{"formula": "Cd2YbSb2", "sg": "P-3m1", "xc": "r2SCAN + spin-orbit coupling", "remark": "The undoped crystal's own electrons and holes change the coefficient by 10 μV/K or more up to 10²¹ per cm³ at 300 K, up to 10²¹ at 600 K and up to 10²¹ at 900 K, and the second set's often at heavier doping and lower temperature too. Those values, of which some even have their sign reversed, hang on the overlap, and on giving electrons and holes the same relaxation time. r2SCAN can close a real gap", "undoped Seebeck coefficient (300 K) [μV/K]": -46, "undoped Seebeck coefficient (600 K) [μV/K]": -69, "undoped Seebeck coefficient (900 K) [μV/K]": -76}